{"compound": "B₂H₆ on am-SiO₂ with a surface OH concentration of 4.1×10¹⁴ cm⁻²", "system": "not dissociated, surface concentration 0.69E14 cm-2", "method": "r²SCAN+rVV10", "remark": "one small patch, and a learned potential made the glass; the surface is metastable, as it has a lower form", "shortest non-bonded adsorbate B to surface H distance [Å]": 2.41, "largest B-H bond length change upon adsorption [Å]": 0.017}